When UCrB4 in Pbam is calculated with r²SCAN, the stiffness matrix element C11 is 507 GPa, the stiffness matrix element C12 is 51.3 GPa, the stiffness matrix element C13 is 119 GPa, the stiffness matrix element C22 is 501 GPa, the stiffness matrix element C23 is 134 GPa and the stiffness matrix element C33 is 391 GPa.
We ran r²SCAN on La4IrGe3 in Pmm2, orthorhombic and found that its stiffness matrix element C44 is 30.1 GPa, its stiffness matrix element C55 is 18.9 GPa and its stiffness matrix element C66 is 45.5 GPa.